First-principles data

1. polar o-Hf0.5Zr0.5O2 with 3.12% of the cations replaced by Mg and 1.56% of the O sites left vacant as compensation, one Zr16Hf15MgO63 quasi-random supercell as a single-domain (001) film, equibiaxial strain of 0%, Voigt axes set with 1 on the long axis and 3 on the polarization vector counted from the fluorite structure: r2SCAN (remark: not checked against measurements) piezoelectric constant d33,f of a clamped film (along its normal) -3.11 pm/V